Relaxed structures from a DFT study of Si on B's site at the As core of the 30° Shockley partial in BAs (F-43m)

They can include metastable forms and reference structures, such as a clean host or a free molecule. Learned potentials proposed many of the starting structures, and made any amorphous part.

The defect in the dipole's cell (As288B287Si, charge +1), relaxed in r2SCAN:
576
Lattice="18.0959 -16.6167 0.8433 17.1672 16.6167 -0.6945 0 0 13.5337" pbc="T T T"
As 10.556 7.958 -0.268
B 12.532 8.64 -0.169
B 24.258 8.634 -0.211
B 14.6 3.107 -0.062
As 14.535 5.179 -0.115
As 20.4 5.177 -0.092
B 16.489 5.867 -0.091
B 22.338 5.874 -0.137
As 16.468 7.938 -0.105
As 22.319 7.934 -0.147
B 18.422 8.623 -0.1
As 12.547 10.724 -0.148
As 18.424 10.693 -0.076
B 14.525 11.4 -0.085
B 20.376 11.377 -0.096
As 18.514 2.413 -0.02
B 20.447 3.11 -0.046
As 20.396 13.446 -0.042
As 14.571 13.475 -0.017
B 16.546 14.167 0.008
As 10.918 -0.416 0.14
As 16.668 -0.354 0.088
B 12.807 0.327 0.077
B 18.596 0.342 0.067
B 22.655 -2.404 0.223
B 10.946 -2.492 0.251
As 24.707 -5.84 0.374
B 9.051 -5.307 0.402
As 9.053 -3.288 0.397
As 26.687 -3.012 0.42
As 7.089 -5.941 0.498
B 26.682 -5.123 0.469
B 5.169 -2.49 0.603
As 5.207 -0.394 0.725
B 28.709 -2.371 0.774
B 3.331 0.346 0.821
As 34.771 -0.356 0.971
B 32.856 0.354 1.018
As 3.508 2.434 0.987
B 5.495 3.125 1.032
As 5.579 5.203 1.149
As 28.854 -0.293 1.155
B 29.114 3.185 1.295
As 29.138 5.233 1.323
B 7.559 5.897 1.286
As 9.742 2.307 1.354
B 25.252 5.911 1.444
B 9.569 8.674 1.386
As 27.181 2.523 1.487
As 11.573 5.179 1.49
As 23.322 5.193 1.541
As 13.522 7.951 1.54
As 25.24 7.957 1.451
As 21.437 2.421 1.646
B 11.659 3.099 1.552
B 23.361 3.127 1.583
As 17.474 5.175 1.61
B 13.539 5.871 1.558
B 19.42 5.864 1.6
As 19.397 7.931 1.588
B 15.488 8.632 1.583
B 21.344 8.618 1.558
As 15.496 10.708 1.608
As 21.34 10.679 1.576
B 17.459 11.392 1.626
As 8.085 -0.567 1.738
B 21.534 0.351 1.729
As 15.585 2.411 1.661
B 17.527 3.105 1.66
As 17.496 13.466 1.688
B 19.455 14.158 1.678
B 17.744 -13.473 1.843
As 13.755 -0.366 1.804
As 19.603 -0.348 1.761
As 25.398 -0.292 1.752
B 9.917 0.273 1.799
B 15.684 0.34 1.771
As 15.787 -14.173 1.854
As 17.793 -11.401 1.906
B 19.754 -10.709 1.921
As 19.775 -8.634 1.948
B 15.864 -7.945 1.945
As 15.851 -5.878 1.934
B 17.797 -5.184 1.922
As 17.754 -3.114 1.873
B 13.842 -2.437 1.887
B 19.697 -2.419 1.87
B 13.913 -10.699 1.958
As 13.919 -8.638 1.977
B 21.739 -7.945 1.989
As 21.735 -5.866 1.972
B 11.947 -5.217 1.992
B 23.697 -5.166 2.034
As 11.918 -3.152 1.95
As 23.666 -3.087 1.965
B 25.62 -2.354 2.021
As 25.686 -8.626 2.125
B 10.023 -7.983 2.079
As 10.016 -5.935 2.086
B 8.066 -2.573 2.079
As 27.679 -5.843 2.206
B 6.118 -5.26 2.214
As 6.126 -3.209 2.25
B 27.167 0.571 2.174
B 29.667 -5.187 2.376
B 6.303 0.266 2.397
As 29.706 -3.108 2.45
B 31.711 -2.438 2.527
As 2.378 -0.364 2.502
B 0.461 0.349 2.55
As 31.903 -0.353 2.695
As 6.353 2.325 2.727
B 30.027 0.351 2.776
As 30.079 2.454 2.928
B 28.168 5.921 3.036
Si 8.556 3.01 3.138
B 26.208 3.287 3.139
As 8.576 5.33 3.052
As 26.207 5.29 3.133
As 10.57 7.985 3.118
B 10.591 5.893 3.152
B 22.345 5.872 3.245
As 22.322 7.934 3.236
B 24.267 8.623 3.172
B 12.542 8.654 3.218
As 12.549 10.735 3.24
As 12.637 2.396 3.309
As 24.326 2.459 3.279
B 14.586 3.104 3.33
B 20.454 3.108 3.336
As 14.531 5.178 3.271
As 20.405 5.176 3.29
B 16.487 5.866 3.293
As 16.467 7.938 3.279
B 18.423 8.624 3.284
As 18.427 10.695 3.306
B 14.525 11.405 3.304
B 20.381 11.38 3.287
As 20.411 13.45 3.341
B 18.617 0.343 3.446
B 24.362 0.369 3.391
As 18.52 2.413 3.363
As 14.566 13.48 3.374
B 16.539 14.169 3.398
As 18.692 -14.176 3.524
B 20.666 -13.475 3.547
As 16.686 -0.352 3.468
As 22.477 -0.334 3.459
B 12.751 0.327 3.484
B 14.846 -13.464 3.574
As 14.878 -11.396 3.629
As 20.724 -11.402 3.615
B 16.827 -10.706 3.609
As 16.84 -8.636 3.632
B 18.794 -7.945 3.636
As 18.783 -5.873 3.623
B 14.87 -5.192 3.626
B 20.737 -5.182 3.644
As 14.831 -3.124 3.58
As 20.694 -3.111 3.588
B 10.928 -2.468 3.644
B 16.765 -2.424 3.553
B 22.641 -2.404 3.61
As 10.822 -0.404 3.561
B 22.699 -10.715 3.675
As 11.004 -8.653 3.745
As 22.727 -8.631 3.698
B 12.944 -7.953 3.681
As 12.933 -5.893 3.671
B 24.7 -7.939 3.796
As 24.71 -5.843 3.761
B 9.027 -5.242 3.791
As 9.014 -3.175 3.79
As 26.702 -3.026 3.798
As 7.089 -5.938 3.883
B 26.688 -5.131 3.851
B 5.2 -2.494 3.992
B 27.229 0.566 3.998
B 28.737 -2.388 4.137
As 5.327 -0.413 4.108
B 3.405 0.337 4.186
As 34.747 -0.355 4.382
As 28.987 -0.316 4.416
B 32.826 0.352 4.432
As 3.523 2.428 4.396
B 5.511 3.11 4.471
As 5.587 5.198 4.531
B 29.133 3.194 4.646
As 27.213 2.515 4.718
As 29.144 5.237 4.697
B 7.563 5.899 4.729
B 9.568 8.674 4.779
As 11.569 5.175 4.889
As 23.32 5.195 4.934
B 13.537 5.868 4.943
B 25.25 5.914 4.856
As 13.522 7.948 4.925
As 25.239 7.959 4.854
B 21.343 8.616 4.941
As 25.525 -0.277 5.013
As 15.588 2.411 5.044
As 21.432 2.422 5.038
B 11.656 3.09 4.976
B 17.529 3.105 5.041
B 23.355 3.13 4.974
As 17.475 5.175 4.993
B 19.42 5.864 4.981
As 19.397 7.93 4.971
B 15.488 8.63 4.967
As 15.498 10.705 4.991
As 21.338 10.676 4.962
B 17.462 11.391 5.009
B 15.694 0.34 5.141
B 21.514 0.35 5.138
As 9.734 2.291 5.062
As 17.501 13.464 5.068
B 19.461 14.157 5.057
As 15.78 -14.173 5.246
B 17.739 -13.472 5.235
As 13.773 -0.365 5.171
As 19.591 -0.349 5.164
As 17.791 -11.4 5.292
B 13.916 -10.695 5.338
B 19.753 -10.708 5.309
As 19.775 -8.632 5.333
B 15.865 -7.944 5.329
As 15.851 -5.877 5.319
B 17.796 -5.184 5.307
As 11.921 -3.151 5.328
As 17.752 -3.114 5.259
As 23.679 -3.075 5.343
B 13.845 -2.437 5.265
B 19.694 -2.42 5.257
B 9.826 0.244 5.285
As 13.921 -8.636 5.36
B 21.74 -7.942 5.375
As 10.018 -5.937 5.45
As 21.739 -5.862 5.356
B 11.949 -5.217 5.369
B 23.704 -5.159 5.417
B 25.645 -2.342 5.385
As 25.685 -8.625 5.536
B 10.023 -7.984 5.451
B 8.044 -2.572 5.55
As 27.676 -5.841 5.596
B 6.114 -5.267 5.603
As 6.116 -3.22 5.653
B 29.66 -5.181 5.767
As 29.694 -3.097 5.847
B 6.236 0.328 5.847
B 31.691 -2.431 5.919
As 8.036 -0.572 5.925
As 2.408 -0.366 5.866
B 0.492 0.35 5.917
As 31.805 -0.34 6.111
B 29.856 0.385 6.199
As 6.526 2.39 6.16
As 30.029 2.466 6.318
As 8.579 5.15 6.45
B 28.174 5.909 6.418
B 8.569 3.037 6.532
B 26.269 3.117 6.511
As 26.242 5.199 6.509
B 10.558 5.861 6.541
As 10.556 7.959 6.503
B 22.338 5.874 6.63
As 22.319 7.934 6.621
B 12.533 8.64 6.6
B 24.259 8.633 6.556
As 12.547 10.724 6.621
B 24.512 0.382 6.739
As 12.662 2.4 6.708
As 18.514 2.413 6.748
As 24.349 2.441 6.654
B 14.601 3.108 6.719
B 20.447 3.11 6.721
As 14.535 5.18 6.657
As 20.4 5.177 6.675
B 16.49 5.868 6.676
As 16.468 7.939 6.664
B 18.423 8.624 6.668
As 18.426 10.695 6.691
B 14.525 11.4 6.683
B 20.378 11.379 6.672
As 20.401 13.45 6.727
As 22.559 -0.335 6.82
B 18.596 0.342 6.834
As 14.571 13.475 6.751
B 16.546 14.167 6.775
As 18.698 -14.176 6.908
B 20.666 -13.476 6.937
B 16.759 -2.424 6.937
As 10.925 -0.413 6.944
As 16.668 -0.354 6.856
B 12.811 0.326 6.851
B 14.822 -13.47 6.962
As 14.869 -11.4 7.014
As 20.728 -11.402 6.998
B 16.823 -10.708 6.994
As 16.839 -8.637 7.016
B 18.794 -7.944 7.02
As 18.785 -5.872 7.007
B 14.865 -5.192 7.01
B 20.741 -5.179 7.028
As 14.825 -3.124 6.965
As 20.702 -3.106 6.969
B 10.947 -2.489 7.033
B 22.655 -2.404 6.99
B 22.705 -10.721 7.062
As 10.998 -8.653 7.129
As 22.729 -8.633 7.083
B 12.941 -7.956 7.064
As 12.927 -5.894 7.056
B 24.697 -7.931 7.19
As 24.706 -5.838 7.15
B 9.052 -5.308 7.17
B 26.682 -5.123 7.24
As 9.055 -3.29 7.168
As 26.687 -3.012 7.189
As 7.091 -5.942 7.267
B 5.175 -2.479 7.375
B 28.708 -2.371 7.542
As 5.225 -0.376 7.508
B 3.342 0.35 7.593
As 34.77 -0.356 7.739
B 32.855 0.354 7.786
As 3.539 2.434 7.773
B 5.546 3.114 7.846
As 28.853 -0.293 7.922
As 5.592 5.194 7.921
B 29.112 3.185 8.062
As 29.138 5.233 8.09
B 7.577 5.862 8.088
B 25.252 5.91 8.211
As 25.24 7.957 8.218
B 9.566 8.667 8.158
As 9.654 2.364 8.295
As 27.18 2.523 8.253
B 11.617 3.095 8.339
B 23.361 3.127 8.35
As 11.57 5.174 8.266
As 23.323 5.193 8.308
B 13.535 5.869 8.327
As 13.52 7.948 8.308
B 21.344 8.618 8.325
As 21.342 10.68 8.344
As 15.589 2.411 8.434
As 21.437 2.422 8.413
B 17.529 3.105 8.429
As 17.475 5.175 8.378
B 19.421 5.865 8.367
As 19.398 7.931 8.355
B 15.486 8.631 8.351
As 15.495 10.707 8.376
B 17.459 11.392 8.393
B 19.455 14.159 8.445
As 8.094 -0.571 8.522
As 19.603 -0.348 8.528
As 25.397 -0.292 8.519
B 15.686 0.34 8.54
B 21.534 0.351 8.495
As 17.497 13.466 8.455
As 15.786 -14.172 8.623
B 17.741 -13.472 8.614
As 17.755 -3.114 8.64
B 19.698 -2.419 8.636
As 13.758 -0.366 8.576
B 9.905 0.305 8.585
As 17.793 -11.401 8.674
B 13.912 -10.699 8.725
B 19.755 -10.709 8.691
As 13.919 -8.638 8.743
As 19.775 -8.634 8.716
B 15.864 -7.945 8.712
As 15.851 -5.878 8.701
As 21.735 -5.866 8.74
B 17.797 -5.184 8.689
As 11.921 -3.155 8.723
As 23.666 -3.086 8.733
B 13.843 -2.437 8.656
B 10.023 -7.984 8.846
B 21.739 -7.945 8.759
B 11.948 -5.219 8.76
B 23.696 -5.163 8.805
B 8.069 -2.576 8.849
B 25.619 -2.354 8.789
As 25.693 -8.652 8.907
As 10.017 -5.936 8.854
B 27.167 0.572 8.94
As 27.678 -5.848 8.975
B 6.118 -5.259 8.981
As 6.128 -3.207 9.018
B 29.665 -5.19 9.144
As 29.706 -3.109 9.218
B 6.345 0.314 9.177
B 31.709 -2.439 9.294
As 2.38 -0.363 9.268
B 0.463 0.349 9.316
As 31.902 -0.354 9.462
B 30.026 0.351 9.543
As 6.551 2.384 9.53
As 30.077 2.454 9.694
As 8.578 5.144 9.824
B 28.168 5.921 9.803
B 8.572 3.033 9.866
B 26.208 3.287 9.906
As 26.207 5.289 9.9
B 10.555 5.858 9.919
As 10.555 7.957 9.885
B 24.267 8.623 9.939
As 24.326 2.459 10.046
As 14.53 5.177 10.038
B 22.345 5.872 10.012
As 16.467 7.938 10.046
As 22.322 7.933 10.003
B 12.53 8.641 9.985
As 12.544 10.726 10.007
As 12.629 2.401 10.076
As 18.524 2.413 10.13
B 14.582 3.104 10.097
B 20.456 3.108 10.103
As 20.406 5.176 10.057
B 16.486 5.866 10.06
B 18.423 8.625 10.051
As 18.428 10.696 10.073
B 14.521 11.401 10.07
B 20.383 11.382 10.053
As 14.563 13.477 10.141
As 20.414 13.454 10.106
As 16.688 -0.353 10.235
As 22.477 -0.334 10.226
B 18.619 0.343 10.213
B 24.361 0.37 10.158
B 16.538 14.167 10.164
As 18.696 -14.177 10.29
B 14.843 -13.464 10.341
B 20.672 -13.476 10.313
As 14.833 -3.125 10.347
B 16.766 -2.424 10.32
As 10.816 -0.401 10.327
B 12.746 0.33 10.251
As 14.877 -11.396 10.395
As 20.728 -11.402 10.382
B 16.826 -10.705 10.375
B 22.705 -10.72 10.443
As 16.84 -8.635 10.399
B 12.945 -7.955 10.447
B 18.793 -7.944 10.403
As 12.934 -5.897 10.438
As 18.782 -5.873 10.39
B 14.871 -5.193 10.393
B 20.736 -5.182 10.411
As 20.694 -3.11 10.355
B 10.929 -2.467 10.413
B 22.64 -2.402 10.378
As 11.005 -8.653 10.512
As 22.73 -8.635 10.465
As 24.711 -5.848 10.528
B 24.703 -7.945 10.562
As 7.089 -5.938 10.65
B 9.028 -5.244 10.559
B 26.688 -5.133 10.618
As 9.016 -3.178 10.558
As 26.702 -3.027 10.565
B 5.203 -2.483 10.754
B 27.229 0.567 10.765
B 28.736 -2.389 10.903
As 5.335 -0.396 10.862
B 3.409 0.34 10.947
As 34.745 -0.356 11.146
As 3.55 2.427 11.144
As 28.986 -0.317 11.183
B 32.825 0.352 11.197
B 5.548 3.108 11.211
As 5.594 5.191 11.297
B 29.132 3.193 11.413
As 27.212 2.515 11.485
As 29.144 5.237 11.464
B 7.577 5.862 11.463
B 9.565 8.668 11.541
As 9.624 2.354 11.634
As 11.563 5.168 11.646
B 25.25 5.914 11.623
As 25.239 7.959 11.621
B 11.601 3.086 11.715
B 23.356 3.13 11.742
As 23.32 5.195 11.701
B 13.531 5.865 11.709
B 19.421 5.864 11.748
As 13.519 7.944 11.69
As 19.397 7.93 11.737
B 15.486 8.628 11.733
B 21.343 8.616 11.707
As 21.338 10.676 11.728
As 25.525 -0.277 11.779
As 15.593 2.411 11.805
As 21.433 2.422 11.806
B 17.531 3.105 11.806
As 17.475 5.175 11.759
As 15.497 10.703 11.757
B 17.461 11.39 11.775
As 17.5 13.463 11.833
B 19.46 14.157 11.822
As 13.773 -0.366 11.934
As 19.592 -0.349 11.931
B 15.695 0.34 11.907
B 21.515 0.351 11.905
As 15.779 -14.173 12.01
B 17.737 -13.472 11.997
As 17.753 -3.115 12.026
B 13.846 -2.437 12.031
B 19.695 -2.42 12.024
B 9.797 0.295 12.012
As 17.79 -11.4 12.057
B 13.916 -10.696 12.105
B 19.753 -10.706 12.072
As 13.921 -8.637 12.127
As 19.775 -8.632 12.098
B 15.865 -7.944 12.096
B 21.74 -7.942 12.139
As 15.851 -5.878 12.086
As 21.739 -5.862 12.121
B 11.95 -5.221 12.134
B 17.796 -5.184 12.074
As 11.924 -3.157 12.09
As 23.679 -3.075 12.108
B 10.024 -7.985 12.218
As 10.018 -5.938 12.217
B 23.704 -5.158 12.18
B 25.645 -2.341 12.151
As 25.693 -8.652 12.286
B 8.043 -2.569 12.314
As 27.675 -5.847 12.361
B 6.113 -5.266 12.368
As 6.114 -3.218 12.415
B 29.659 -5.184 12.533
As 29.693 -3.099 12.613
As 2.405 -0.366 12.625
B 6.227 0.326 12.613
B 31.691 -2.432 12.685
As 8.032 -0.564 12.67
B 0.491 0.349 12.679
As 31.805 -0.34 12.877
As 6.516 2.39 12.915
B 29.856 0.385 12.965
As 30.03 2.466 13.084
B 8.553 3.043 13.203
As 8.575 5.151 13.202
B 28.174 5.909 13.185
B 26.269 3.117 13.278
As 26.242 5.199 13.276
B 10.556 5.859 13.299
As 12.661 2.401 13.439
As 24.349 2.441 13.421
B 24.512 0.382 13.506
As 22.559 -0.335 13.587
As 18.698 -14.176 13.664
B 14.823 -13.47 13.728
B 20.664 -13.475 13.679
As 14.825 -3.124 13.731
As 20.702 -3.106 13.736
B 16.759 -2.424 13.704
As 14.87 -11.4 13.78
As 20.727 -11.401 13.759
B 16.823 -10.708 13.76
B 22.703 -10.718 13.818
As 16.839 -8.637 13.783
As 22.728 -8.632 13.844
B 12.941 -7.956 13.831
B 18.794 -7.944 13.786
As 12.927 -5.894 13.822
As 18.785 -5.872 13.773
B 14.866 -5.192 13.777
B 20.74 -5.179 13.793
As 10.998 -8.653 13.896
B 24.698 -7.933 13.935
